formula & symmetry & system & functional & remark & result \\
\hline
high-temperature clinoenstatite (MgSiO3) & C2/c & +0.5% biaxial strain in the (010) plane & PBE & - & electron band mass 0.41 m_e \\
Ag2CuSn & P21/m & -1.5% biaxial strain parallel to (010) & r2SCAN & - & first-shell Sn bond distance (max.) 3.247 Å; ε⊥ (normal to the (010) plane) 1.710 % \\
TiSiO4 & Cmmm & - & LDA & without LO-TO splitting & maximum zone-center phonon frequency (no LO-TO splitting) 870 cm⁻¹ \\
Ba2Zr2Pt3O8 & I4/mmm & - & LDA & doubtful & N(E) within ~0.4 eV of EF 0.496 states/eV per atom \\